| crystal | space group | theory | result |
|---|---|---|---|
| ordered LiTe0.5S1.5(1 0 0) surface | P21/c | r2SCAN | surface energy 0.2 J/m2 |
| GdAuZn2 | Fm-3m | r2SCAN | shear modulus 32 GPa; Young's modulus 87 GPa |